1. rhombohedral BiFeF6 [R-3]: r2SCAN+U and HSE06 electronic permittivity 2.69, ionic permittivity 9.18, refractive index 1.64, birefringence 0.038, reflectance below the gap 0.059, electronic polarisability 10.5 Å³ per formula unit
2. monoclinic Li5AlS4 [P2_1/m]: DFT-r2SCAN electronic permittivity 3.98, ionic permittivity 8.07, refractive index 1.99, birefringence 0.045, reflectance below the gap 0.110, electronic polarisability 19.8 Å³ per formula unit
3. orthorhombic Ag2SbBS4 [Pmn2_1]: DFT-HSE06 electronic permittivity 8.06, refractive index 2.84, birefringence 0.675, reflectance below the gap 0.229, electronic polarisability 27.4 Å³ per formula unit
4. Mg2In3CrS8 [R-3m]: DFT-HSE06 electronic permittivity 5.75, refractive index 2.40, birefringence 0.074, reflectance below the gap 0.169, electronic polarisability 44.2 Å³ per formula unit
5. monoclinic LaMnF5 [C2/c]: r2SCAN+U and HSE06 electronic permittivity 2.13, ionic permittivity 7.00, refractive index 1.46, birefringence 0.019, reflectance below the gap 0.035, electronic polarisability 7.92 Å³ per formula unit
6. Ba3Zr2TiO9 [P-3m1]: DFT-HSE06 electronic permittivity 4.57, refractive index 2.14, birefringence 0.002, reflectance below the gap 0.132, electronic polarisability 27.5 Å³ per formula unit
7. rhombohedral Y6TaO12 [R-3]: r2SCAN and PBEsol electronic permittivity 8.35, ionic permittivity 12.8, refractive index 2.89, birefringence 0.436, reflectance below the gap 0.236, electronic polarisability 43.6 Å³ per formula unit
8. monoclinic holmium oxysulfate [C2/c]: DFT-r2SCAN electronic permittivity 3.53, ionic permittivity 9.46, refractive index 1.88, birefringence 0.080, reflectance below the gap 0.093, electronic polarisability 11.3 Å³ per formula unit